DFT results

Calculations on a surface Cu atom (bonded to 9 Cu, and to O of the adsorbate; 0.1 Å above the adsorbate-free surface's top heavy atom) beside intact adsorbed BuPO3H2 on clean Cu(111) (coverage 0.67 per nm²) with RPBE ΔSCF on r2SCAN+rVV10 geometries (remark: its lab check passed, but had no case like this) yield a core-level Cu 2p3/2 binding energy (from the Fermi level, calibrated to one measured line) of 932.40 eV and a core-level Cu 2p3/2 binding-energy shift (relative to the substrate's own line) of -0.41 eV.